compound, space group, system, functional, remark, result
amorphous InGaZnO₄ cooled from the melt at 270 K/ps, -, "O atom (bonded to 2 In and 1 Ga; 3.11 Å from the defect) at interstitial H (charge -1; as a hydroxyl; nearest metals Ga at 2.4 Å, In at 2.5 Å, Zn at 2.5 Å, In at 2.8 Å and In at 2.8 Å)", LAK on r²SCAN geometries, "such values missed their lab check; a learned potential made the glass; metals trap two of the electrons, and in HSE06 such forms are almost never as stable as charge +1; includes a lasting rearrangement of the glass", ¹⁷O NMR quadrupolar coupling parameter C_Q 5.50 MHz
α-quartz SiO₂, #154, "Ag-for-Si substitution, most stable geometry for each charge state", DFT-HSE06, depends on the cell's size; not checked against measurements, "ΔE_f (q = -1, E_F = E_VBM) at a hydrostatic volume change ΔV/V_0 = -1.5% 91 meV; ΔE_f (q = -1, E_F = E_VBM) at a hydrostatic volume change ΔV/V_0 = +1.5% -80 meV; strain-induced shift in formation energy under -2% in-plane biaxial strain on (001), q = -1, E_F = E_VBM 170 meV; strain-induced shift in formation energy under +2% in-plane biaxial strain on (001), q = -1, E_F = E_VBM -97 meV; change in defect formation energy at -1% strain under uniaxial stress along [100] for charge state -1, most favorable orientation, Fermi level at the VBM 23 meV; change in defect formation energy at +1% strain under uniaxial stress along [100] for charge state -1, most favorable orientation, Fermi level at the VBM -63 meV"
"BuNH2 adsorbed on Si(100)-(2×1), with one OH and one H on each dimer, and every OH on the same side of the row", -, "coverage 0.85 per nm², intact", r²SCAN+rVV10, -, "distortion energy of the surface on adsorption 0.22 eV; distortion energy of the adsorbate, E_dist,ads 0.02 eV; interaction energy of the deformed adsorbate and surface -1.19 eV; non-local dispersion part of the adsorption energy -0.28 eV"
amorphous HfO₂ with 6.7 OH/nm², -, "tricarbonyl(trimethylenemethane)ruthenium adsorbed on a full inhibitor layer of aniline (bound by aniline + OH* → C6H6N* + H2O; 4.2 per nm²), cell footprint 1.19 nm²", optB88-vdW//r²SCAN+rVV10, not checked against measurements; one patch of a glass that a learned potential made, non-dissociative adsorption energy (negative if bound) -0.63 eV
dissociation of adsorbed Ru(C₂H₅) into Ru* and C₂H₅* on Ru(0001), -, -, optB88-vdW//rev-vdW-DF2, this method puts whole depositions too far uphill, energy of reaction with all species adsorbed separately 0.13 eV
N₂H₄* + O* → NH₂NH* + OH* on Mo(321), -, -, rev-vdW-DF2, not checked against measurements, energy of reaction with all species adsorbed separately -0.36 eV